2H-WSe2 (P63/mmc) / r2SCAN+rVV10 with the gap of HSE06, with independent particles / k (film, λ = 365 nm): 1.82 / film refractive index at 365 nm: 3.83
SnAl₂BeO₆ (No. 62) / HSE06 / ΔH_f: -2.66 eV atom⁻¹
Al₂H₃F₃ (No. 155) / r²SCAN / ΔH_f: -1.93 eV atom⁻¹
AlNi₃Te₂ (No. 194) / r2SCAN+rVV10 / total magnetic moment per atom: 0.00 Bohr magnetons per atom